Simulation summary

| Compound | Space group | System | Method | Result |
|---|---|---|---|---|
| TiCoSi(010) slab | P2₁/m | 7.3 Å thick film | DFT (LDA) | theoretical energy band gap 0.00 eV |
| ScTe(112̄0) slab | P6₃/mmc | 4.1 Å thick film | DFT (r2SCAN) | D(E) averaged from about 0.4 eV below to about 0.4 eV above E_F 0.806 states/eV per atom |